Calculated properties

## Al [Fm-3m, no. 225], Br in an interstitial position, most favorable position, Br 4-fold coordinated by Al
r2SCAN results
lowest of the three local vibrational mode energies of Br (host atoms fixed): 24 meV
second-lowest of the three local vibrational mode energies of Br (host atoms fixed): 24 meV
highest Br vibrational frequency ħω in the rigid-lattice approximation: 24 meV